Calculated properties

Task: estimate the r²SCAN result for Al$_3$BAs$_3$Sb (Amm2) (uniaxial [001] strain of -2%).
Answer: average volume per atom 22 Å³/atom

Q: What does r²SCAN give for Nb$_2$ZrSe$_4$Te$_2$ (P$\bar{3}$m1)?
A: The DOS near E$_F$ (about ±0.2 eV) is 0.532 states/eV per atom.

Task: estimate the LDA result for C12H12N2Te2 (P-1) (at 8 GPa).
Answer: effective mass of electrons 0.59 m_0

Q: What does GGA-PBEsol give for GdPdGe (P$\bar{6}$2m)?
A: The softest optical mode frequency at q = 0 (negative if unstable) is 87.71 cm^-1.

Task: estimate the MACE-MPA-0 (machine-learned potential) result for In$_4$Si$_3$GeO$_{14}$ (R$\bar{3}$m).
Answer: average volume per atom 10 Å³/atom

Q: What does HSE give for B$_4$N$_3$P (Amm2)?
A: The calculated direct gap E$_g$,dir is 1.434 eV.

Task: estimate the GGA-PBEsol result for NbNi$_7$ (Fm$\bar{3}$m) (remark: doubtful).
Answer: DOS near E$_F$ (about ±0.2 eV) 1.332 states/eV per atom, spin polarization ratio near the Fermi energy -13.37 % and largest on-site spin moment 0.197 μB

Task: estimate the GGA-PBEsol result for CdZn$_7$O$_8$ (P3m1) (-2% biaxial strain parallel to (11$\bar{2}$0)).
Answer: average volume per atom 12 Å³/atom